DFT results

When a Zn atom (bonded to 4 O; 2.57 Å from the defect) at interstitial H (charge +1; as a hydroxyl; nearest metals Zn at 2.5 Å, Zn at 2.6 Å, Zn at 2.6 Å, In at 2.7 Å and In at 3.2 Å) in amorphous InGaZnO4 of low density (5.24 g/cm³) is calculated with HSE06 on r2SCAN geometries (remark: such values missed their lab check; a learned potential made the glass; includes a lasting rearrangement of the glass), the quadrupole coupling C_Q of ⁶⁷Zn is -23.1 MHz.